Computed values

rev-vdW-DF2 gives the reaction 1/3 Ru3(CO)12(g) + 2 O2(g) → Ru(s) + 4 CO2(g) (remark: this method missed its lab check, putting depositions too far uphill) an electronic contribution to the reaction energy of -9.58 eV, a reaction free energy ΔG(T = 200 °C, p_i = 1 bar for each gas) of -10.32 eV, a reaction free energy ΔG(T = 300 °C, p_i = 1 bar for each gas) of -10.49 eV and a reaction free energy ΔG(T = 400 °C, p_i = 1 bar for each gas) of -10.65 eV.
r2SCAN+rVV10//rev-vdW-DF2 predicts that the reaction 3 Al(CH3CH(CH2)CH3)3(g) + 1/3 [CuCl]3(g) → CuAl2(s) + Al(CH3CH(CH2)CH3)2Cl(g) + 7 CH3C(CH2)CH3(g) + 7/2 H2(g) (remark: this method missed its lab check, putting depositions too far uphill) has an electronic contribution to the reaction energy of 3.41 eV, a reaction free energy ΔG(T = 200 °C, p_i = 1 bar for each gas) of -3.32 eV, a reaction free energy ΔG(T = 300 °C, p_i = 1 bar for each gas) of -4.52 eV and a reaction free energy ΔG(T = 400 °C, p_i = 1 bar for each gas) of -5.72 eV.
r2SCAN+rVV10//rev-vdW-DF2 predicts that the reaction Rh(CH2CHCH2)3(g) + 3/2 Al(CH3)2Cl(g) → RhAl(s) + 1/2 AlCl3(g) + 3 CH3CHCH2(g) + 3/2 C2H2(g) + 3/2 H2(g) (remark: this method missed its lab check, putting depositions too far uphill) has an electronic contribution to the reaction energy of 1.17 eV, a reaction free energy ΔG(T = 200 °C, p_i = 1 bar for each gas) of -1.82 eV, a reaction free energy ΔG(T = 300 °C, p_i = 1 bar for each gas) of -2.37 eV and a reaction free energy ΔG(T = 400 °C, p_i = 1 bar for each gas) of -2.91 eV.
optB88-vdW//rev-vdW-DF2 gives the reaction Ni(dmap)2(g) + 2/3 Si3H8(g) → NiSi2(s) + CH3N(CH3)CH2C(CH3)O(g) + CH3CHCH2(g) + CH3NCH2(g) + 8/3 H2(g) + H2O(g) (dmap: 1-dimethylamino-2-propoxide) (remark: this method missed its lab check, putting depositions too far uphill) an electronic contribution to the reaction energy of 0.39 eV, a reaction free energy ΔG(T = 200 °C, p_i = 1 bar for each gas) of -3.74 eV, a reaction free energy ΔG(T = 300 °C, p_i = 1 bar for each gas) of -4.51 eV and a reaction free energy ΔG(T = 400 °C, p_i = 1 bar for each gas) of -5.28 eV.